Computed values

amorphous InGaZnO4 cooled from the melt at 270 K/ps, O atom (bonded to 1 In, 1 Ga and 1 Zn; 2.89 Å from the defect) at an O vacancy holding two H (charge 0; as two H on metals; the missing O was bonded to 1 In, 1 Ga and 2 Zn; nearest metals Ga at 1.8 Å, Zn at 2.0 Å, In at 2.2 Å, Zn at 2.3 Å and In at 3.6 Å); DFT (r2SCAN) (remark: such values missed their lab check; a learned potential made the glass); quadrupole coupling C_Q of ¹⁷O: 5.49 MHz; field-gradient asymmetry η: 0.13
amorphous 5:1:6 indium-gallium-zinc oxide, O atom (of a hydroxyl; neighbours Zn at 2.08 Å (which has 4 O), Zn at 2.13 Å (5 O), Zn at 2.16 Å (5 O); H at 0.978 Å; 0.98 Å from the defect) at interstitial H (charge -1; as a hydroxyl; nearest metals Zn at 2.3 Å, Zn at 2.4 Å, Zn at 2.8 Å, Zn at 2.8 Å and In at 2.8 Å); LAK on r2SCAN geometries (remark: such values missed their lab check; a learned potential made the glass; it may ionize in a larger cell; metals trap two of the electrons, and in HSE06 such forms are almost never as stable as charge +1; includes a lasting rearrangement of the glass); quadrupole coupling C_Q of ¹⁷O: -5.68 MHz; field-gradient asymmetry η: 0.37
amorphous In-Ga-Zn oxide (In:Ga:Zn = 3:1:1), O atom (bonded to 3 In; 2.59 Å from the defect) at an O vacancy (charge +2; the missing O was bonded to 2 In and 2 Zn; nearest metals In at 2.0 Å, Zn at 2.3 Å, Zn at 2.3 Å, In at 3.0 Å and Zn at 3.4 Å); DFT (r2SCAN) (remark: such values missed their lab check; a learned potential made the glass; includes a lasting rearrangement of the glass); quadrupole coupling C_Q of ¹⁷O: 3.23 MHz; field-gradient asymmetry η: 0.09
amorphous In-Ga-Zn oxide (In:Ga:Zn = 1:2:1), O atom (bonded to 2 In and 1 Ga; 3.44 Å from the defect) at interstitial H (charge -1; as H on metal; nearest metals In at 1.8 Å, In at 2.6 Å, In at 3.2 Å, In at 3.4 Å and Ga at 3.4 Å); LAK on r2SCAN geometries (remark: such values missed their lab check; a learned potential made the glass; usually not the lowest form at this charge); quadrupole coupling C_Q of ¹⁷O: 3.95 MHz
amorphous In-Zn mixed oxide with a molar In-to-Zn ratio of 1:1, O atom (bonded to 3 In and 1 Zn; 3.20 Å from the defect) at interstitial H (charge +1; as a hydroxyl; nearest metals In at 2.6 Å, In at 2.6 Å, In at 2.7 Å, In at 2.8 Å and In at 2.8 Å); LAK on r2SCAN geometries (remark: such values missed their lab check; a learned potential made the glass; includes a lasting rearrangement of the glass); quadrupole coupling C_Q of ¹⁷O: -2.33 MHz
amorphous In-Ga-Zn oxide (In:Ga:Zn = 1:4:1), O atom (bonded to 1 In and 2 Ga; 1.71 Å from the defect) at interstitial H (charge +1; as a hydroxyl; nearest metals Ga at 2.4 Å, Ga at 2.5 Å, Ga at 2.6 Å, Ga at 2.6 Å and In at 2.7 Å); HSE06 on r2SCAN geometries (remark: such values missed their lab check; a learned potential made the glass); quadrupole coupling C_Q of ¹⁷O: 4.81 MHz
amorphous 1:3:2 indium-gallium-zinc oxide, O atom (bonded to 1 In and 2 Ga at 1.84 to 2.21 Å), defect-free, quenched sample 7; LAK on r2SCAN geometries (remark: such values missed their lab check; a learned potential made the glass); quadrupole coupling C_Q of ¹⁷O: 4.51 MHz
amorphous In-Ga mixed oxide with a molar In-to-Ga ratio of 1:1, O atom (bonded to 3 In; 3.11 Å from the defect) at an O vacancy holding one H (charge -1; as H on metal; the missing O was bonded to 2 In and 1 Ga; nearest metals In at 1.8 Å, In at 2.1 Å, Ga at 2.1 Å, In at 3.7 Å and Ga at 3.7 Å); DFT (r2SCAN) (remark: such values missed their lab check; a learned potential made the glass; metals trap two of the electrons, and in HSE06 such forms are almost never as stable as charge +1); quadrupole coupling C_Q of ¹⁷O: 5.59 MHz; field-gradient asymmetry η: 0.54
amorphous 2:1:3 indium-gallium-zinc oxide, O atom (bonded to 2 In and 1 Zn; to 2 In and 2 Zn without the defect; 3.15 Å from the defect) at an O vacancy holding one H (charge +1; as H on metal; the missing O was bonded to 1 In, 1 Ga and 2 Zn; nearest metals Ga at 1.8 Å, Zn at 2.0 Å, Zn at 2.4 Å, In at 2.6 Å and Zn at 3.5 Å); DFT (r2SCAN) (remark: such values missed their lab check; a learned potential made the glass); quadrupole coupling C_Q of ¹⁷O: 3.86 MHz; field-gradient asymmetry η: 0.35
amorphous Ga-Zn mixed oxide with a molar Ga-to-Zn ratio of 2:1, O atom (bonded to 1 Ga and 2 Zn; 3.77 Å from the defect) at interstitial H (charge +1; as a hydroxyl; nearest metals Ga at 2.4 Å, Ga at 2.5 Å, Zn at 2.8 Å, Zn at 2.9 Å and Zn at 3.3 Å); DFT (r2SCAN) (remark: such values missed their lab check; a learned potential made the glass; includes a lasting rearrangement of the glass); quadrupole coupling C_Q of ¹⁷O: 3.97 MHz; field-gradient asymmetry η: 0.73
amorphous 1:3:6 indium-gallium-zinc oxide, O atom (bonded to 1 In, 1 Ga and 2 Zn; 3.90 Å from the defect) at an O vacancy (charge 0; the missing O was bonded to 1 In, 2 Ga and 1 Zn; nearest metals Ga at 1.6 Å, Ga at 1.7 Å, Zn at 1.8 Å, In at 2.8 Å and Ga at 3.2 Å); HSE06 on r2SCAN geometries (remark: such values missed their lab check; a learned potential made the glass); quadrupole coupling C_Q of ¹⁷O: 3.87 MHz
amorphous 2:1:2 indium-gallium-zinc oxide, O atom (of a hydroxyl; neighbours Zn at 2.03 Å (which has 5 O), In at 2.10 Å (5 O), Zn at 2.32 Å (6 O); H at 0.990 Å; 0.99 Å from the defect) at an O vacancy holding two H (charge +2; as one H on metal and a hydroxyl; the missing O was bonded to 3 In and 1 Ga; nearest metals Ga at 1.8 Å, In at 2.3 Å, In at 2.5 Å, In at 2.5 Å and Ga at 3.6 Å); DFT (r2SCAN) (remark: such values missed their lab check; a learned potential made the glass; the sign means little, as η is near 1); quadrupole coupling C_Q of ¹⁷O: -4.97 MHz; field-gradient asymmetry η: 1
amorphous In-Ga-Zn oxide (In:Ga:Zn = 1:1:4), O atom (bonded to 4 Zn; 3.03 Å from the defect) at an O vacancy (charge 0; the missing O was bonded to 1 Ga and 3 Zn; nearest metals Zn at 1.5 Å, Ga at 1.6 Å, Zn at 2.2 Å, Zn at 2.6 Å and Zn at 2.8 Å); HSE06 on r2SCAN geometries (remark: such values missed their lab check; a learned potential made the glass; includes a lasting rearrangement of the glass; the sign means little, as η is near 1); quadrupole coupling C_Q of ¹⁷O: -2.58 MHz
amorphous In-Ga mixed oxide with a molar In-to-Ga ratio of 1:5, O atom (bonded to 3 Ga at 1.81 to 2.04 Å), defect-free, quenched sample 2; DFT (r2SCAN) (remark: such values missed their lab check; a learned potential made the glass); quadrupole coupling C_Q of ¹⁷O: 4.81 MHz; field-gradient asymmetry η: 0.51
amorphous Ga-Zn mixed oxide with a molar Ga-to-Zn ratio of 1:1, O atom (bonded to 3 Ga; 3.63 Å from the defect) at interstitial H (charge -1; as H on metal; nearest metals Zn at 1.7 Å, Zn at 1.8 Å, Ga at 2.5 Å, Zn at 3.1 Å and Ga at 3.3 Å); LAK on r2SCAN geometries (remark: such values missed their lab check; a learned potential made the glass; usually not the lowest form at this charge); quadrupole coupling C_Q of ¹⁷O: 4.95 MHz
amorphous In-Zn mixed oxide with a molar In-to-Zn ratio of 1:3, O atom (bonded to 2 In and 2 Zn; 3.54 Å from the defect) at an O vacancy (charge 0; the missing O was bonded to 2 In and 1 Zn; nearest metals Zn at 1.6 Å, In at 1.9 Å, In at 2.3 Å, Zn at 2.7 Å and Zn at 3.1 Å); HSE06 on r2SCAN geometries (remark: such values missed their lab check; a learned potential made the glass; it may ionize in a larger cell); quadrupole coupling C_Q of ¹⁷O: 3.28 MHz
a-Ga2O3, O atom (bonded to 3 Ga; 3.66 Å from the defect) at an O vacancy (charge 0; the missing O was bonded to 3 Ga; nearest metals Ga at 1.6 Å, Ga at 1.6 Å, Ga at 3.0 Å, Ga at 3.1 Å and Ga at 3.8 Å); HSE06 on r2SCAN geometries (remark: such values missed their lab check; a learned potential made the glass); quadrupole coupling C_Q of ¹⁷O: 4.06 MHz
amorphous 3:1:2 indium-gallium-zinc oxide, O atom (bonded to 2 In, 1 Ga and 1 Zn at 1.88 to 2.27 Å), defect-free, quenched sample 2; r2SCAN with semicore states (remark: such values missed their lab check; a learned potential made the glass; the sign means little, as η is near 1); quadrupole coupling C_Q of ¹⁷O: 2.13 MHz
amorphous In-Ga-Zn oxide (In:Ga:Zn = 2:2:1), O atom (bonded to 1 Ga and 2 Zn at 1.82 to 1.97 Å), defect-free, quenched sample 6; DFT (r2SCAN) (remark: such values missed their lab check; a learned potential made the glass); quadrupole coupling C_Q of ¹⁷O: 4.42 MHz; field-gradient asymmetry η: 0.54
amorphous In-Ga mixed oxide with a molar In-to-Ga ratio of 1:2, O atom (bonded to 1 In and 2 Ga; 3.32 Å from the defect) at an O vacancy (charge +2; the missing O was bonded to 4 In; nearest metals In at 2.0 Å, In at 2.2 Å, In at 2.5 Å, Ga at 3.2 Å and In at 3.5 Å); LAK on r2SCAN geometries (remark: such values missed their lab check; a learned potential made the glass; includes a lasting rearrangement of the glass; the sign means little, as η is near 1); quadrupole coupling C_Q of ¹⁷O: 4.00 MHz
amorphous In-Ga oxide (In:Ga = 3:1), O atom (neighbours Ga at 1.81 Å (which has 4 O), In at 2.04 Å (5 O), In at 2.22 Å (6 O); 2.91 Å from the defect) at an O vacancy holding one H (charge -1; as H on metal; the missing O was bonded to 1 In and 2 Ga; nearest metals Ga at 1.8 Å, In at 2.0 Å, Ga at 2.7 Å, Ga at 3.0 Å and Ga at 3.5 Å); LAK on r2SCAN geometries (remark: such values missed their lab check; a learned potential made the glass; it may ionize in a larger cell; metals trap two of the electrons, and in HSE06 such forms are almost never as stable as charge +1); quadrupole coupling C_Q of ¹⁷O: 4.85 MHz; field-gradient asymmetry η: 0.16
amorphous In-Ga-Zn oxide (In:Ga:Zn = 10:1:1), O atom (bonded to 4 In; 3.02 Å from the defect) at an O vacancy holding one H (charge -1; as H on metal; the missing O was bonded to 3 In; nearest metals In at 2.1 Å, In at 2.2 Å, In at 2.3 Å, In at 2.6 Å and In at 3.6 Å); LAK on r2SCAN geometries (remark: such values missed their lab check; a learned potential made the glass; it may ionize in a larger cell; metals trap two of the electrons, and in HSE06 such forms are almost never as stable as charge +1); quadrupole coupling C_Q of ¹⁷O: 1.84 MHz
amorphous In-Zn mixed oxide with a molar In-to-Zn ratio of 1:2, O atom (bonded to 2 In and 2 Zn; 3.71 Å from the defect) at interstitial H (charge +1; as a hydroxyl; nearest metals Zn at 2.3 Å, In at 2.6 Å, In at 2.8 Å, In at 2.9 Å and Zn at 3.2 Å); DFT (r2SCAN) (remark: such values missed their lab check; a learned potential made the glass); quadrupole coupling C_Q of ¹⁷O: 3.08 MHz; field-gradient asymmetry η: 0.23